tetragonal Hf<sub>2</sub>CrIn [#123] was studied in HSE06 hybrid DFT, where its energy of formation equals 0.09 eV per atom. AgCu6Ge [P-6m2] was studied in DFT-LDA, where its energy of formation equals 0.02 eV per atom. Within rev-vdW-DF2, Ti2As3S [P4mm] is found to have a volume of 17.0 Å³ per atom. Cu4InSn [F-43m] was studied in DFT (PBEsol), where its bulk modulus equals 114 GPa. MgCdZn2O4 [R3m] was studied in r2SCAN+rVV10, where its hole mass (harmonic mean over directions) equals 0.732 m_e. rhombohedral ordered Sn<sub>0.4</sub>Si<sub>0.4</sub>Ge<sub>0.2</sub> [#160] (uniaxially strained by -1.6% along [0001]) was studied in optB88-vdW, where its density of states within about 0.2 eV of the Fermi level equals 0.036 states/eV per atom, its energy relative to the unstrained cell equals 2.452 meV/atom and its uniaxial stress, positive in tension equals -1.799 GPa. tetragonal NbRuSi [#107] was studied in r2SCAN+D3(BJ)-ATM, where its density of states within about 0.2 eV of the Fermi level equals 0.566 states/eV per atom, its mean Fermi velocity equals 4.136 10⁵ m/s, its Drude plasma energy (mean over directions) equals 4.481 eV, its Drude plasma energy (in the basal plane) equals 4.678 eV, its Drude plasma energy (along c) equals 4.060 eV and its resistivity times mean free path, ρλ (mean over directions) equals 11.26 10⁻¹⁶ Ω m². CsRbS2 [Imm2] was studied in M05-2X, where its calculated band gap equals 4.90 eV.